Simulation summary

MgZn4Se4Te (Cm) was studied in PBEsol (remark: doubtful), where its mean clamped-ion dielectric constant equals 7.153 and its polarization-averaged long-wavelength refractive index equals 2.675.
LaZr$_{2}$Ir$_{2}$ (I4/mmm) (external pressure of 3 GPa) was studied in PET-MAD-S 1.6 (machine-learned potential) (remark: without LO-TO splitting), where its highest optical phonon frequency at Γ equals 230 cm^-1.